Formula  Space group  Case  Method  Remark  Formation enthalpy [eV]
ordered GaP0.4As0.2Sb0.4  Cm, no. 8  neutral Ga antisite on the Sb site (GaSb) (site 2 of 2), 30-atom cell, from the pure elements  PBE+D3  doubtful: it includes the strain energy of another functional's geometry  1.09
MgTa2O6  Pmn21, no. 31  neutral vacant Mg site (VMg), 36-atom cell, from the pure elements  DFT (PBEsol)  -  8.11
ordered Sn0.125Si0.875  Pmm2, no. 25  neutral vacant Si site (VSi) (site 3 of 5), 32-atom cell, Si-rich  DFT (r2SCAN)  doubtful: it includes the strain energy of another functional's geometry  4.14
WSSe  P-3m1, no. 164  neutral vacant S site (VS), 24-atom cell, from the pure elements  PBE+D3(BJ)  -  3.67
As2Se3  C2/m, no. 12  neutral vacant Se site (VSe) (site 1 of 3), 30-atom cell, As-rich  PBE+D3(BJ)  -  1.48
ordered Sc0.875In0.125N  C2/m, no. 12  neutral vacant Sc site (VSc) (site 4 of 4), 32-atom cell, from the pure elements  DFT (PBE)  -  9.23
ordered W0.5Mo0.5SSe  P3m1, no. 156  neutral Cu in an interstitial position (Cu_i), 24-atom cell, from the pure elements  PET-OMAD-S (machine-learned potential)  doubtful: it includes the strain energy of another functional's geometry  0.62
TiRuO4  P-421m, no. 113  neutral interstitial O (O_i), 24-atom cell, from the pure elements  DFT (PBE)  -  2.17
Ru4CoNiAl6  Cmmm  neutral Co-on-Al antisite (14-fold site), 36-atom cell, from the pure elements  MACE-MPA-0 (machine-learned potential)  -  2.21
Co3Al8  C2/m, no. 12  neutral vacant Co site (VCo) (next to 11 Al and 1 Co), 33-atom cell, Co-rich  DFT (r2SCAN)  doubtful: it includes the strain energy of another functional's geometry  2.03
ordered Cd0.75Zn0.25S0.5Te0.5  Cmm2, no. 35  neutral Cd antisite on the Te site (CdTe), 32-atom cell, from the pure elements  r2SCAN+D3(BJ)-ATM+SOC  doubtful: it includes the strain energy of another functional's geometry  2.25
TiTaC2  R-3m, no. 166  neutral vacant Ti site (VTi), 28-atom cell, from the pure elements  PET-OMat-S (machine-learned potential)  -  5.83
GeSi2  C2/m, no. 12  neutral vacant Ge site (VGe), 36-atom cell, Ge-rich  MACE-MPA-0 (machine-learned potential)  -  2.54
Bi2InSbTe6  -  neutral vacant Te site (VTe) (site 6 of 6) in a sheet, 20-atom cell, from the pure elements  DFT (PBE)  -  1.05
ScSbSeTe2  R3m, no. 160  neutral interstitial Te (Te_i), 35-atom cell, from the pure elements  PET-OMat-S+D3(BJ) (machine-learned potential)  -  2.12
antifluorite Mg2Si  -  neutral interstitial Si (Si_i), 24-atom cell, Si-rich  DFT (PBEsol)  -  1.74